Sr$_{2}$Ta$_{2}$O$_{7}$ in Cmc2$_{1}$ by r2SCAN+rVV10 => heat of formation -3.38 eV atom⁻¹
LiZr$_{3}$N$_{4}$ in I4/mmm by r2SCAN meta-GGA => heat of formation -1.76 eV atom⁻¹
TiRhSi in Pnma by r2SCAN meta-GGA => heat of formation -1.03 eV atom⁻¹
Ba$_{8}$Ge$_{7}$O$_{21}$(SO$_{3}$) in P1 by HSE06 hybrid DFT => heat of formation -2.30 eV atom⁻¹
BaSb$_{2}$P in C2/m by r2SCAN+rVV10 => heat of formation -0.64 eV atom⁻¹
Li2ZnSnO4 in P2/m by HSE06 hybrid DFT => heat of formation -1.77 eV atom⁻¹
CuBC$_{4}$N$_{4}$ in F$\bar{4}$3m by r2SCAN meta-GGA => heat of formation 0.23 eV atom⁻¹
Zr$_{2}$RuGa$_{3}$ in P6$_{3}$/mmc by r2SCAN+rVV10 => heat of formation -0.67 eV atom⁻¹
Y$_{4}$Al$_{4}$O$_{11}$ in P1 by r2SCAN meta-GGA => heat of formation -3.46 eV atom⁻¹
Ca$_{2}$GaSbN$_{4}$ in P2$_{1}$, ISPIN = 1 by HSE06 hybrid DFT => heat of formation -0.48 eV atom⁻¹
KCaPt$_{6}$B$_{2}$ in P6/mmm by r2SCAN+rVV10 => heat of formation -0.57 eV atom⁻¹
Mg$_{2}$ZnO$_{3}$ in I4/mmm by r2SCAN meta-GGA => heat of formation -2.51 eV atom⁻¹
AgBiI$_{4}$ in Imma by optB86b-vdW => heat of formation -0.34 eV atom⁻¹
GdFeNi$_{4}$ in P$\bar{6}$m2 by r2SCAN meta-GGA => heat of formation -0.21 eV atom⁻¹
SrPb$_{3}$S$_{4}$ in Cmmm by r2SCAN+rVV10 => heat of formation -1.12 eV atom⁻¹
Cr$_{3}$VO$_{6}$ in R3 by r2SCAN+U => heat of formation -2.40 eV atom⁻¹